Calculated properties

The initial uptake of bis(ethylbenzene)molybdenum after the inhibitor butanal (100 Pa; a layer with a one-molecule gap in each cell wherever it stays) on bare Mo(110) versus amorphous Si3N4 with 4.3 NH2 and 4.3 NH per nm² (precursor at 10 Pa) was studied in transition-state theory on r2SCAN+rVV10 (no better than guessing on published processes) (remark: this method missed its lab check on sticking probabilities; first steps on ideal surfaces, not a film's selectivity; one patch of a glass that a learned potential made; the slab has a lower form; this approach missed its lab check on selectivity; uptake on Mo(110) may be too high; uptake on Si3N4 is rough), where its log10 of the uptake rate on Mo(110) over that on Si3N4 (150 °C) equals 0.2, its log10 of the uptake rate on Mo(110) over that on Si3N4 (250 °C) equals 0.3 and its log10 of the uptake rate on Mo(110) over that on Si3N4 (350 °C) equals 0.4.